Simulation summary

cesium hydride (CsH) [Cmcm, No. 63] by r2SCAN+rVV10 (remark: elastically unstable) => elastic stiffness C44 11.4 GPa, elastic stiffness C55 11.4 GPa, elastic stiffness C66 -0.8 GPa
ErPtF₇ [P2₁/c, No. 14] by r2SCAN => elastic stiffness C11 108 GPa, elastic stiffness C12 31.5 GPa, elastic stiffness C13 53.9 GPa, elastic stiffness C22 77.7 GPa, elastic stiffness C23 52.4 GPa, elastic stiffness C33 116 GPa